Computed values

Compound & Space group & System & Functional & Remark & Result \\
\hline
a free-standing (001) film of 5 cation layers cut from β (C2/m) Ga2O3 & - & indexed on a 12.2 × 3.0 × 5.8 Å cell, bare & r2SCAN+rVV10 & not checked against measurements & surface stress along the cell's 3.04 Å edge (positive if tensile) -4.36 N/m; surface stress perpendicular to the cell's 3.04 Å edge (positive if tensile) 3.21 N/m; magnitude of the shear surface stress along the cell's 3.04 Å edge 0.01 N/m \\
Ti₅Si₃ & P6₃/mcm & Cl at an interstitial site & LAK + defect scattering theory & not checked against measurements; only the initial slope, as a whole at.% may add far less & residual resistivity in the dilute limit (averaged over directions) 26.1 μΩ cm per at.% \\
methylated a-SiO₂ (SiOCH model) with 2.8 Si-CH₃ and 1.4 OH per nm² & - & reaction O-H* + Hf(NMe2)4 → O-Hf(NMe2)3* + HNMe2 (Hf(NMe2)4 = tetrakis(dimethylamido)hafnium) at a full inhibitor layer of (dimethylamino)trimethylsilane (bound by SiMe3(NMe2) + H* → SiC3H9* + C2H7N; 0.7 per nm²), 1.45 nm² surface unit cell, gas-phase pressure of 10 Pa & transition-state theory on ωB97M-V//r2SCAN+rVV10 & not checked against measurements; one patch of a glass that a learned potential made; the slab may have a lower form; with estimated vibrations & Arrhenius activation energy of desorption of the gaseous product (250 °C) 0.57 eV; log10 of the rate constant of desorption of the gaseous product in s⁻¹ (250 °C) 12.3 \\
C overlayer of adatoms on Al-terminated Al₃Ta(110) & - & A = 1.4 nm² & optB88-vdW//rev-vdW-DF2 & not checked against measurements; the surface itself rearranges & mean formation energy per adsorbate (9.3 per nm², against CH4(g) and H2(g)) 1.94 eV; mean formation energy per adsorbate (10.0 per nm², against CH4(g) and H2(g)) 1.94 eV \\
monoclinic ZrO2 & P21/c & Mg on Zr's site next to a vacancy of O, in its lowest form at each charge & HSE & not checked against measurements & relaxation volume (charge 0) -2.0 Å³; slope of the formation energy with tensile biaxial strain in the (001) plane (charge 0) 48 meV/%; slope of the formation energy with tensile strain under uniaxial stress along [100] (charge 0) -13 meV/% \\
pre-reactive complex of the abstraction TiCl₄ + CH₃ → TiCl₃ + CH₃Cl in the gas phase & - & multiplicity: doublet & ωB97X-D3(BJ) & - & Ti-Cl distance (bond that the reaction breaks) 2.17 Å; Ti-Cl Mayer bond order (bond that the reaction breaks) 1.17; C-Cl distance (bond that the reaction forms) 3.20 Å; C-Cl Mayer bond order (bond that the reaction forms) 0.00 \\
a 2-atom Ni cluster on Si(100)-(2×1), with one H on each dimer atom & - & lowest form found, including any reaction with the surface & HSE06+D3(BJ)//r2SCAN+rVV10 & the same calculation in r2SCAN+rVV10 missed its lab check; an atom lies within the surface; it reacts with the surface, and a lower structure may well be missing & binding energy per atom against isolated adatoms (positive if bound) -0.03 eV; binding energy per atom against free atoms (positive if bound) 3.33 eV \\
W at the coincidence interface of Mo(110) with TiN(001) & - & one solute atom per 0.84 nm², matched at 12:10 surface cells, rotated by 26.2°, TiN strained by -1.9% and -4.1% & r²SCAN & this method missed its lab check; an idealized interface, with no sites tried inside the TiN; the fracture surfaces are metastable & Rice-Wang change in the work of separation per solute atom (negative if embrittling) (solute on the Mo fracture surface) -0.01 eV; change in the work of separation per area (solute on the Mo fracture surface) 0.00 J/m² \\